Computed values

Crystal	Symmetry	Case	Method	Remark	Result
brannerite-type MgV₂O₆	C2/m	temperature: 300	r2SCAN+U	-	maximum directional κL at 300 K from the r2SCAN+U phonon Boltzmann transport equation 7.72 W/(m K); orientation-averaged κph at 300 K with all elements monoisotopic (Boltzmann transport, r2SCAN with a Hubbard U correction) 5.43 W/(m K); r2SCAN+U BTE 4ph share of heat-carrying phonon scattering at T = 300 K 9.2 %; Λ50 (r2SCAN+U phonon BTE, 300 K) 7.3 nm; κph,a (300 K, r2SCAN+U BTE) 4.66 W/(m K); b-axis lattice thermal conductivity κl at T = 300 K from Boltzmann transport theory at the r²SCAN+U level 7.72 W/(m K)
LaMoO₃	Pnma	temperature: 300	r2SCAN+U	without scattering by spins	maximum directional κL at 300 K from the r2SCAN+U phonon Boltzmann transport equation 5.41 W/(m K); orientation-averaged κph at 300 K with all elements monoisotopic (Boltzmann transport, r2SCAN with a Hubbard U correction) 5.30 W/(m K); κph,a (300 K, r2SCAN+U BTE) 5.30 W/(m K); b-axis lattice thermal conductivity κl at T = 300 K from Boltzmann transport theory at the r²SCAN+U level 5.02 W/(m K); c-axis lattice thermal conductivity at 300 K from the Boltzmann transport equation with r2SCAN+U 5.41 W/(m K)
GaVO₄	Cmcm	temperature: 300	r2SCAN+U	-	maximum directional κL at 300 K from the r2SCAN+U phonon Boltzmann transport equation 15.16 W/(m K); orientation-averaged κph at 300 K with all elements monoisotopic (Boltzmann transport, r2SCAN with a Hubbard U correction) 12.73 W/(m K); r2SCAN+U BTE 4ph share of heat-carrying phonon scattering at T = 300 K 3.7 %; Λ50 (r2SCAN+U phonon BTE, 300 K) 54.3 nm; κph,a (300 K, r2SCAN+U BTE) 15.16 W/(m K); b-axis lattice thermal conductivity κl at T = 300 K from Boltzmann transport theory at the r²SCAN+U level 11.80 W/(m K)
double perovskite Ba2NiMoO6	Fm-3m	temperature: 300	r2SCAN+U	without scattering by spins	maximum directional κL at 300 K from the r2SCAN+U phonon Boltzmann transport equation 6.60 W/(m K); orientation-averaged κph at 300 K with all elements monoisotopic (Boltzmann transport, r2SCAN with a Hubbard U correction) 6.71 W/(m K); κph,a (300 K, r2SCAN+U BTE) 6.60 W/(m K); b-axis lattice thermal conductivity κl at T = 300 K from Boltzmann transport theory at the r²SCAN+U level 6.60 W/(m K); c-axis lattice thermal conductivity at 300 K from the Boltzmann transport equation with r2SCAN+U 6.60 W/(m K)
Gd₃CuO₆	P1̄	temperature: 300	r2SCAN+U	without scattering by spins	maximum directional κL at 300 K from the r2SCAN+U phonon Boltzmann transport equation 3.94 W/(m K); orientation-averaged κph at 300 K with all elements monoisotopic (Boltzmann transport, r2SCAN with a Hubbard U correction) 3.54 W/(m K); κph,a (300 K, r2SCAN+U BTE) 3.93 W/(m K); b-axis lattice thermal conductivity κl at T = 300 K from Boltzmann transport theory at the r²SCAN+U level 3.63 W/(m K); c-axis lattice thermal conductivity at 300 K from the Boltzmann transport equation with r2SCAN+U 3.06 W/(m K)
MgNi₂F₆	P4₂/mnm	temperature: 300	r2SCAN+U	without scattering by spins	maximum directional κL at 300 K from the r2SCAN+U phonon Boltzmann transport equation 17.40 W/(m K); orientation-averaged κph at 300 K with all elements monoisotopic (Boltzmann transport, r2SCAN with a Hubbard U correction) 14.45 W/(m K); κph,a (300 K, r2SCAN+U BTE) 12.56 W/(m K); b-axis lattice thermal conductivity κl at T = 300 K from Boltzmann transport theory at the r²SCAN+U level 12.56 W/(m K); c-axis lattice thermal conductivity at 300 K from the Boltzmann transport equation with r2SCAN+U 17.40 W/(m K)
LiNiTiO₄	Imma	temperature: 300	r2SCAN+U	without scattering by spins	maximum directional κL at 300 K from the r2SCAN+U phonon Boltzmann transport equation 9.82 W/(m K); orientation-averaged κph at 300 K with all elements monoisotopic (Boltzmann transport, r2SCAN with a Hubbard U correction) 6.99 W/(m K); κph,a (300 K, r2SCAN+U BTE) 6.70 W/(m K); b-axis lattice thermal conductivity κl at T = 300 K from Boltzmann transport theory at the r²SCAN+U level 9.82 W/(m K); c-axis lattice thermal conductivity at 300 K from the Boltzmann transport equation with r2SCAN+U 4.25 W/(m K)
Al₂VO₅	C2/c	temperature: 300	r2SCAN+U	without scattering by spins	maximum directional κL at 300 K from the r2SCAN+U phonon Boltzmann transport equation 16.54 W/(m K); orientation-averaged κph at 300 K with all elements monoisotopic (Boltzmann transport, r2SCAN with a Hubbard U correction) 14.87 W/(m K); κph,a (300 K, r2SCAN+U BTE) 13.74 W/(m K); b-axis lattice thermal conductivity κl at T = 300 K from Boltzmann transport theory at the r²SCAN+U level 14.40 W/(m K); c-axis lattice thermal conductivity at 300 K from the Boltzmann transport equation with r2SCAN+U 15.75 W/(m K)